{"formula": "ZnPdF6", "sg": "R-3, #148", "case": "F monovacancy", "xc": "DFT-HSE06", "(0/−1) charge transition level above the VBM [eV]": 3.50, "(0/−1) charge transition level below the CBM [eV]": 0.36}
{"formula": "3R-CuRhO2", "case": "Rh self-interstitial", "xc": "r2SCAN with HSE06 band edges", "(0/−1) charge transition level above the VBM [eV]": 1.65, "(0/−1) charge transition level below the CBM [eV]": 0.60}
{"formula": "CuIn2PS2", "sg": "I-4m2, #119", "case": "N atom occupying a S lattice site", "xc": "DFT-HSE06", "remark": "further charges may be stable", "(0/−1) charge transition level above the VBM [eV]": 0.48, "(0/−1) charge transition level below the CBM [eV]": 0.49}
{"formula": "Mg6TiO8", "sg": "Fm-3m", "case": "Li on Mg's site", "xc": "DD-RSH-CAM", "remark": "further charges may be stable", "(+1/0) charge transition level above the VBM [eV]": 1.49, "(+1/0) charge transition level below the CBM [eV]": 6.26}